## trigonal HfTi$_2$N$_3$ (P$\bar{3}$m1), (10$\bar{1}$0) surface, 8.0 Å film
DFT (PBE) results
surface energy per unit area: 2.5 J/m2

## monoclinic YSc$_5$N$_6$ (C2/m), (100) surface, 20.6 Å film
PET-MAD-S 1.6 (machine-learned potential) results
surface energy per unit area: 1.6 J/m2

## monoclinic Cu$_2$Al$_3$ (C2/m), (010) surface, 17.5 Å film
DFT (r2SCAN) results
remark: doubtful: it includes the strain energy of another functional's geometry
surface energy per unit area: 1.2 J/m2

## Ti₃WCN(010) surface (Imm2), slab thickness = 4.3 Å
r2SCAN+SOC results
remark: doubtful: it includes the strain energy of another functional's geometry
surface energy per unit area: 2.0 J/m2

## Cd4S3Se (Cm), (010) surface, 8.5 Å film
DFT (PBE) results
surface energy per unit area: 0.3 J/m2

## rhombohedral ordered InP$_{0.8}$As$_{0.2}$ (R3m), (11$\bar{2}$0) surface, 6.4 Å film
DFT (LDA) results
remark: doubtful: it includes the strain energy of another functional's geometry
surface energy per unit area: 0.8 J/m2

## cubic magnesia (MgO) (Fm$\bar{3}$m), (110) surface, 7.4 Å film
DFT (r2SCAN) results
remark: doubtful: it includes the strain energy of another functional's geometry
surface energy per unit area: 2.5 J/m2
measured: MgO (Fm-3m): mean surface energy = 1 J/m² (298 K, in vacuum)

## monoclinic gallia, (100) surface, 6.1 Å film
SevenNet-0 (machine-learned potential) results
surface energy per unit area: 0.4 J/m2

## tetragonal ordered SrHf$_{0.5}$Zr$_{0.5}$O$_3$ (I4/m), (100) surface, 5.8 Å film
MACE-MPA-0+D3(BJ) (machine-learned potential) results
surface energy per unit area: 1.3 J/m2

## YNbO4 (P21), (001) surface, 10.6 Å film
MACE-MPA-0+D3(BJ) (machine-learned potential) results
surface energy per unit area: 2.2 J/m2

## marcasite-type osmium diphosphide, (010) surface, 14.7 Å film
LAK results
remark: doubtful: it includes the strain energy of another functional's geometry
surface energy per unit area: 1.7 J/m2

## orthorhombic MoCo$_2$B$_4$ (Immm), (001) surface, 18.5 Å film
MACE-MPA-0 (machine-learned potential) results
surface energy per unit area: 2.5 J/m2

## t-zirconium oxide, (100) surface, 3.6 Å film
CHGNet 0.3.0 (machine-learned potential) results
surface energy per unit area: 0.7 J/m2
measured: ZrO2 (tetragonal, P42/nmc): mean surface energy = 0.9 J/m² (nanostructure, surface enthalpy, nanocrystalline samples, area from XRD crystallite size, oxide melt solution calorimetry)

## hexagonal Pt$_2$Si$_3$ (P6$_3$/mmc), (0001) surface, 18.1 Å film
DFT (LDA) results
remark: doubtful: it includes the strain energy of another functional's geometry
surface energy per unit area: 1.4 J/m2

## zinc-blende tantalum monocarbide, (110) surface, 10.1 Å film
PET-OMat-S (machine-learned potential) results
surface energy per unit area: 2.0 J/m2
measured: TaC (phase not stated): mean surface energy = 1.29 J/m² (1373 K)

## fully lithiated graphite (LiC$_6$), (10$\bar{1}$0) surface, 11.2 Å film
WC results
remark: doubtful: it includes the strain energy of another functional's geometry
surface energy per unit area: 4.1 J/m2

## D022 vanadium trialuminide (I4/mmm), (100) surface, 9.4 Å film
PW91 results
remark: doubtful: it includes the strain energy of another functional's geometry
surface energy per unit area: 1.8 J/m2

## orthorhombic WTiO$_4$ (Cmmm), (010) surface, 6.9 Å film
DFT (PBE) results
surface energy per unit area: 0.7 J/m2

## trigonal Al$_3$AsSb$_2$ (P3m1), (11$\bar{2}$0) surface, 10.6 Å film
DFT (PBEsol) results
surface energy per unit area: 0.6 J/m2

## trigonal InGa$_2$As$_2$Sb (P3m1), (11$\bar{2}$0) surface, 8.4 Å film
PET-OMAD-S (machine-learned potential) results
surface energy per unit area: 0.5 J/m2

## rhombohedral HgGeSb$_2$ (R3m), (11$\bar{2}$0) surface, 6.7 Å film
DFT (LDA) results
surface energy per unit area: 0.4 J/m2

## trigonal ordered Hg$_{0.5}$Zn$_{0.5}$S (P3m1), (11$\bar{2}$0) surface, 7.9 Å film
AM05 results
remark: doubtful: it includes the strain energy of another functional's geometry
surface energy per unit area: 0.2 J/m2

## TaNi3 (Pmmn), (100) surface, 4.2 Å film
DFT (PBEsol) results
surface energy per unit area: 2.5 J/m2

## Sr4MgZnN4 (Cmmm), (100) surface, 5.4 Å film
DFT (r2SCAN) results
surface energy per unit area: 0.5 J/m2